{"formula": "gaseous FeO(OH)2", "case": "name: dihydroxooxoiron", "xc": "ωB97X-D3(BJ)", "Hirshfeld charge on the Fe atom [e]": 0.64, "Hirshfeld charge on the lone O on the central Fe [e]": -0.29, "Hirshfeld charge on each hydroxo ligand [e]": -0.17, "Hirshfeld spin population on the Fe atom": 3.13, "Hirshfeld spin population on the lone O on the central Fe": 0.55, "Hirshfeld spin population on each hydroxo ligand": 0.16}
{"formula": "HfZrO4", "sg": "Cmmm", "case": "interstitial C (C_i)", "xc": "DD-RSH-CAM", "remark": "a lower state may be missing; this method missed its lab check", "transition level above valence band (+4/0) [eV]": 4.18, "transition level below conduction band (+4/0) [eV]": 2.27, "transition level above valence band (0/-2) [eV]": 4.24, "transition level below conduction band (0/-2) [eV]": 2.21}
{"formula": "amorphous SiO2 surface bearing 4.1 OH groups per nm²", "case": "tetrakis(dimethylamido)hafnium adsorbed on a full inhibitor layer of acetic acid (bound by AcOH + OH* → C2H3O2* + H2O; 3.4 per nm²), less one molecule per cell,, surface cell area 1.45 nm²", "xc": "r²SCAN+rVV10", "remark": "one patch of a glass that a learned potential made; the slab has a lower form", "shortest distance from the molecule's Hf to an inhibitor's O [Å]": 2.36, "height of the precursor's Hf above the undisturbed layer's top heavy atom [Å]": 0.2, "net Bader charge of the adsorbed molecule [e]": 0.07}
{"formula": "O-vacancy defect in an a-In-Ga-O film composition of In:Ga = 1:5 (atomic)", "case": "180-atom model no. 6", "xc": "HSE06 (relaxed in HSE06)", "remark": "a learned potential made the glass; not checked against measurements; the RPA puts such levels lower in energy; corrected for the glass's own relaxation", "transition level below conduction band (+2/0, between each charge's most stable site) [eV]": 0.25}
{"formula": "bare Ru(0001)", "case": "C atom (bonded to 3 H and Si; one of 6 alike) of intact adsorbed SiMe3(NHSiMe3), coverage 0.99 per nm²", "xc": "r²SCAN on r²SCAN+rVV10 geometries", "remark": "at best metastable, as a reacted form is lower", "Bader charge of C (ground state) [e]": -0.68, "range of the initial-state C 1s shifts over the like atoms (highest less lowest) [eV]": 0.61}
{"formula": "Ge", "sg": "Fd-3m", "case": "Shockley partial with its Burgers vector at 90° to the dislocation line, Burgers vector 1/6⟨112⟩, line along ⟨110⟩, glide plane (111), core structure: glide set, with the single-period reconstruction, dipole array with cores 20 Å apart", "xc": "r2SCAN", "remark": "not checked against measurements", "core energy (core radius b) [eV/Å]": 0.105, "line energy (core, elastic and stacking fault parts) [eV/Å]": 0.528, "prelogarithmic elastic factor [eV/Å]": 0.182, "excess volume per unit length [Å³/Å]": 0.4}
{"formula": "(001)-oriented tetragonal SrTiO3 with a clean TiO2-terminated surface", "case": "etch step CH3F(g) → CH3 (on 1 O) + F (on 1 Ti) (CH3F breaking its C-F bond), 1.21 nm² supercell", "xc": "RPBE//r²SCAN+rVV10", "remark": "not checked against measurements", "adsorption energy before reaction (negative if bound) [eV]": -0.07, "reaction energy (from the separated reactants to the product) [eV]": -0.97}
{"formula": "SnH + O⁺ + 2e⁻ channel in the electron ionization of gas-phase Sn(O)H", "xc": "PBE0-D3(BJ)//ωB97X-D3(BJ)", "remark": "not checked against measurements", "thermochemical threshold energy at 0 K [eV]": 17.39}
{"formula": "Ti-substituted ZrO2 with the tetragonal P42/nmc structure and an Ti cation fraction of 12.5%", "case": "polar-phase (111) in-plane lattice, ε_∥ = -2%, this phase in its lowest-energy epitaxial orientation, single quasirandom Zr28Ti4O64 supercell", "xc": "r²SCAN+rVV10", "remark": "the tetragonal cell is distorted, and is tetragonal only on average", "mean Born effective charge of Ti [e]": 5.35, "mean Born effective charge of Zr [e]": 5.43, "mean Born effective charge of O [e]": -2.71}
{"formula": "unsupported (100) nanosheet comprising 6 cationic layers of antipolar Pbca-HfO2", "case": "indexed with a = 10.0 Å, b = 5.2 Å, c = 5.0 Å, coverage of 3 H2O per 26 Å² on each surface", "xc": "PBEsol on r²SCAN+rVV10 geometries", "remark": "not checked against measurements; some molecules are loosely bound and turn easily; sensitive to the arrangement of H", "magnitude of the difference between its faces' vacuum levels [eV]": 0.00}
{"formula": "amorphous WO3, OH coverage 4.1 nm⁻² (native WOx model)", "case": "reaction O-H* + hexyne → O-(hexyne·H)* (hexyne = 3-hexyne), 1.46 nm² supercell, gas pressure 10 Pa", "xc": "transition-state theory on r²SCAN+rVV10", "remark": "this method missed its lab check on sticking probabilities; one patch of a glass that a learned potential made; the product can fall back, so it assumes a further step that takes 1 s", "log10 of the net rate per site in s⁻¹, ignoring competing reactions (150 °C)": -1.9, "log10 of the net rate per site in s⁻¹, ignoring competing reactions (250 °C)": -1.6, "log10 of the net rate per site in s⁻¹, ignoring competing reactions (350 °C)": -1.6, "log10 of the net rate per site in s⁻¹, ignoring competing reactions (450 °C)": -2.8}
{"formula": "molybdenum (110) surface with a half-monolayer (2×1) oxygen overlayer in threefold hollow sites, after adsorption of 14.3 fluorine atoms per square nanometer", "case": "reaction HF(g) → F(surface) + 1/2 H2(g), 1.12 nm² supercell", "xc": "rev-vdW-DF2//r²SCAN+rVV10", "remark": "r2SCAN+rVV10 missed its lab check; a rebuilt layer, which a real surface needn't reach", "mean reaction energy (from zero up to this coverage) [eV]": -0.63}
{"formula": "bare Au(111) substrate", "case": "ordered monolayer of the thiol C4H10S (R-SH → RS* + ½ H2, R = butyl), Γ = 5.49 molecules nm⁻², 2/cell", "xc": "r²SCAN+rVV10 on rev-vdW-DF2 geometries", "remark": "not checked against measurements; without the metal adatoms that real thiolates bind; without the herringbone reconstruction", "reaction energy per molecule (from the uncoated surface and the gas, negative if favourable) [eV]": -0.73}
{"formula": "monolayer PtS2 on a polar monolayer of CuInP2S6", "case": "√3×√3 on 1×1 cells, rotated by 30°, the polar layer strained to fit, the polar layer's dipole towards PtS2, which lies on its side with the Cu", "xc": "optB86b-vdW", "remark": "not checked against measurements", "theoretical band gap [eV]": 1.28}
{"formula": "aqueous conversion of [Ce(H2O)9]⁴⁺ (tricapped trigonal prismatic, singlet) to [Ce(H2O)8]⁴⁺ (square antiprismatic, singlet)", "case": "balancing H2O in the liquid state", "xc": "LC-ωPBE-D3(BJ)/SMD//B3LYP-D4 with no outer waters", "remark": "not checked against measurements", "standard Gibbs energy change at 25 °C [kJ/mol]": -2.1}
{"formula": "HBr adsorbed on 4H-SiC(0001), with one OH on each top Si atom", "case": "coverage 1.02 per nm², intact", "xc": "ωB97M-V//r²SCAN+rVV10", "remark": "not checked against measurements; an idealized termination", "adsorption energy (negative if bound) [eV]": -0.27}
{"formula": "rutile TiO2 with 3 Si for Ti in 8 formula units", "case": "one quasi-random cell, stress-free, space group C2/m, the ideal rutile cell's axes a ≤ b, single domain at 0 K and fixed strain", "xc": "LDA", "remark": "the same calculation in r2SCAN+rVV10 missed its lab check; functionals give different space groups; undoped rutile TiO2 comes out much too soft", "permittivity between fields of ±1 MV/cm (along b)": 47.5, "polarization induced by 1 MV/cm (along b) [μC/cm²]": 4.12, "energy density stored at 1 MV/cm (along b) [J/cm³]": 2.05}
{"formula": "gaseous RuCp(allyl)", "case": "name: (allyl)(cyclopentadienyl)ruthenium", "xc": "ωB97X-D3(BJ)", "shortest Ru-C distance (center to ligand) [Å]": 2.093, "longest Ru-C distance (center to ligand) [Å]": 2.200, "Cp-Ru-allyl angle [degrees]": 150}
{"formula": "aqueous conversion of [Mn(C3H4N2)(OH)(H2O)4]⁺ (octahedral, sextet, ligand bound by 1 ring N, protonated at ring N) to [Mn(C3H3N2)(H2O)5]⁺ (octahedral, sextet, ligand bound by 1 ring N)", "case": "balanced by liquid water; ligand, in any protonation state: pyrazole", "xc": "PBE0-D3(BJ)/SMD//B3LYP-D4 with no outer waters", "remark": "not checked against measurements", "standard Gibbs energy change at 25 °C [kJ/mol]": 1.0}
{"formula": "one N atom replacing one O atom in amorphous In-Zn oxide (In:Zn atomic ratio 2:1)", "case": "O site originally coordinated by two Zn at 2.07 and 2.10 Å and two In at 2.17 and 2.32 Å", "xc": "DD-PBE0", "remark": "a learned potential made the glass; not checked against measurements, and a related check on crystals missed; a single hole may be bound too weakly; one site in one model", "effective correlation energy U [eV]": -0.01}
{"formula": "amorphous InGaZnO4", "case": "interstitial H (charge 0; as H on metal; nearest metals Zn at 1.7 Å, Zn at 2.7 Å, Zn at 2.8 Å, Ga at 2.9 Å and Zn at 3.0 Å)", "xc": "LAK on r²SCAN geometries", "remark": "not checked against measurements; a learned potential made the glass; this form is never the stable one in HSE06", "standard deviation of the whole ESR pattern from In, Ga and H hyperfine splittings [mT]": 18.7, "standard deviation of the whole ESR pattern from In, Ga and H hyperfine splittings (without the nucleus that adds most) [mT]": 3.2, "participation ratio of the spin (as a share of a cell of about 170 atoms)": 0.032}
{"formula": "2×1-reconstructed (100) face of silicon with each row consisting of identically oriented NH2–Si–Si–H dimers", "case": "band of the symmetric N-H stretch of NH2 bonded to Si (one mode per cell) at the reacting site after the step N-H* + SiMe3(NMe2) → N-SiMe3* + HNMe2, 1.2 nm² surface cell", "xc": "rev-vdW-DF2", "remark": "not checked against measurements; the product may have lower forms", "infrared intensity (per cell, field normal to the surface) [km/mol]": 1.3}
{"formula": "gas-phase dissociative ionization e⁻ + SiH2(NEt2) → SiH2⁺ + NEt2 + 2 e⁻", "xc": "ωB97M-V//ωB97X-D3(BJ)", "remark": "not checked against measurements", "thermochemical threshold energy at 0 K [eV]": 11.85}
{"formula": "wet-chemical oxidation of the Ge-H bond in Ge(GeH3)2F-H (cluster model for Ge) with an aqueous H2O2 solution", "case": "3 additional explicit water molecules, 1 M etchant, stepwise oxidation", "xc": "PBE0-D3(BJ)/SMD//B3LYP-D4", "remark": "this method missed its lab check; the change with temperature is unreliable; ωB97M-V's barriers for Ge and SiGe are far above those from measured etch rates", "log10 of the Eyring rate per bond in s⁻¹ (80 °C, 1 mol/L of etchant)": -8.2}
{"formula": "N on O's site in amorphous In-Ga-Zn oxide (In:Ga:Zn = 5:1:3)", "case": "mean over sites", "xc": "HISS", "remark": "a learned potential made the glass; not checked against measurements, and a related check on crystals missed", "transition level below conduction band (+1/-1) [eV]": 0.91, "transition level above valence band (+1/-1) [eV]": 2.10}
{"formula": "bare Co(0001)", "case": "reaction Hf(NMe2)4 → C8H23HfN4* + H* (by C-H scission; Hf(NMe2)4 = tetrakis(dimethylamido)hafnium) at a full inhibitor layer of 3-hexyne (bound by hexyne → C6H9* + ½ H2; 3.4 per nm²), less one molecule per cell,, 1.47 nm² cell, gas at 10 Pa", "xc": "transition-state theory on rev-vdW-DF2//r²SCAN+rVV10", "remark": "not checked against measurements; assumes that the H is carried off; with estimated vibrations", "log10 of the net rate per site in s⁻¹, ignoring competing reactions (150 °C)": -8.7, "log10 of the net rate per site in s⁻¹, ignoring competing reactions (250 °C)": -8.1, "log10 of the net rate per site in s⁻¹, ignoring competing reactions (350 °C)": -7.6}
{"formula": "amorphous In-Ga-Zn oxide (In:Ga:Zn = 3:1:2)", "case": "Zn atom (bonded to 4 O; 3.43 Å from the defect) at interstitial H (charge -1; as H on metal; nearest metals In at 1.8 Å, In at 2.0 Å, In at 2.8 Å, In at 3.0 Å and In at 3.4 Å)", "xc": "r2SCAN", "remark": "not checked against measurements; a learned potential made the glass; usually not the lowest form at this charge; includes a lasting rearrangement of the glass; without the cell's charged background, about 0.2 eV higher per unit of positive charge; with the core hole its sign may differ", "initial-state Zn 1s binding-energy shift (relative to its element's mean in the defect-free film) [eV]": 0.05, "initial-state Zn 1s binding-energy shift (relative to the same atom without the defect) [eV]": -0.11}
{"formula": "B–F bond cleavage in adsorbed BF on Ir(111), leaving B* and F*", "xc": "harmonic transition-state theory on r²SCAN+rVV10//rev-vdW-DF2", "remark": "the same calculation in rev-vdW-DF2 missed its lab check on barriers", "log10 of the forward rate constant in s⁻¹ (200 °C)": -14.8, "log10 of the forward rate constant in s⁻¹ (300 °C)": -10.0, "log10 of the forward rate constant in s⁻¹ (400 °C)": -6.6, "log10 of the backward rate constant in s⁻¹ (300 °C, per site at unit coverages)": 8.1}
{"formula": "short-circuited WN(0001)/Pca2_1-ZrO2(111)/WN(0001) heterostructure with each electrode terminated by its N plane", "case": "6 cation monolayers, single-domain state, abrupt contacts to NiAs-type WN strained onto the film, P defined relative to centrosymmetric cubic fluorite", "xc": "r²SCAN+rVV10", "remark": "not checked against measurements; an electrode reconstructed", "out-of-plane polarization in the film's middle as a share of the bulk's [%]": 53}
{"formula": "zinc-blende AlAs", "sg": "F-43m", "case": "interstitial H (H_i), 1E20 defects/cc, defect charge -1, free-carrier scattering off", "xc": "r²SCAN + T-matrix and Boltzmann transport", "remark": "this method missed its lab check on dopants that give free carriers; the defect's scattering is probably a little low", "mean phonon-defect scattering rate from the force-constant change alone (0.5 THz) [ns⁻¹]": 0.013, "mean phonon-defect scattering rate from the force-constant change alone (1 THz) [ns⁻¹]": 0.24, "mean phonon-defect scattering rate from the force-constant change alone (1.5 THz) [ns⁻¹]": 1.7, "mean phonon-defect scattering rate from the force-constant change alone (2 THz) [ns⁻¹]": 15, "mean phonon-defect scattering rate from the force-constant change alone (3 THz) [ns⁻¹]": 71, "mean phonon-defect scattering rate from the force-constant change alone (4 THz) [ns⁻¹]": 46}
{"formula": "Si-terminated NiSi2(111) slab with one Br atom substituted for Si in its uppermost atomic plane", "case": "Br displaced from the lattice site after relaxation", "xc": "rev-vdW-DF2", "remark": "metastable, as the impurity lies lower away from the site", "height of Br above the clean surface's top atoms [Å]": 1.04, "displacement of Br from the lattice site [Å]": 1.16, "distance from Br to the nearest Ni [Å]": 2.59, "distance from Br to the nearest Si [Å]": 3.08, "Bader charge of Br [e]": -0.40, "largest displacement of a host atom [Å]": 0.14}
{"formula": "surface reaction Ru(CH3NC(CH3)NCH2)(ads) → Ru(ads) + CH3NC(CH3)NCH2(ads) on RuAl(100) (Al termination)", "xc": "r²SCAN+rVV10//rev-vdW-DF2", "remark": "the same calculation in rev-vdW-DF2 missed its lab check", "activation barrier from the adsorbed reactant [eV]": 1.60}